Calculated properties

crystal & system & method & remark & intrinsic coercive field from max. dE/dP along the path, forward switching [MV/cm] & homogeneous-switching coercive field from the path's steepest slope, backward [MV/cm] \\
\hline
ZrO$_2$:(La,H) in the polar Pca2₁ phase, 3.12% cation-site La and 1.56% anion-site H & fully relaxed at zero stress, one Zr$_{31}$LaO$_{63}$H special quasirandom structure, uniform switching path that exchanges the polar and spacer layers & r2SCAN & the same calculation in r2SCAN+rVV10 missed its lab check; real films switch at far lower fields & 10.2 & 8.7 \\
wurtzite AlN with 16.7% Zn and 16.7% Ti on the cation sublattice & (0001) layer under equibiaxial strain of +3%, one Al$_{32}$Zn$_8$Ti$_8$N$_{48}$ special quasi-random cell, domain-wall-free polarity inversion through the h-BN-like layered structure & r²SCAN+rVV10 & this method missed its lab check; real films switch at far lower fields & 15.6 & 15.0 \\
polar orthorhombic ZrO$_2$ (space group Pca2_1) with 6.25% of the cations replaced by Y and 6.25% by V & 0 GPa, one Zr$_{28}$Y$_2$V$_2$O$_{64}$ quasirandom supercell, spatially uniform +P to −P switching, cross-plane oxygen motion through Pbcm & LDA & the same calculation in r2SCAN+rVV10 missed its lab check; real films switch at far lower fields & 11.5 & 10.7 \\
wurtzite AlN with Mg and Zr substituting for 25% and 25% of all cations, respectively, and occupying entire [0001] cation columns & σ = 0, Al$_{24}$Mg$_{12}$Zr$_{12}$N$_{48}$ cell, uniform +P → layered hexagonal → −P switching & r2SCAN & the same calculation in r2SCAN+rVV10 missed its lab check; real films switch at far lower fields & 12.1 & 12.2 \\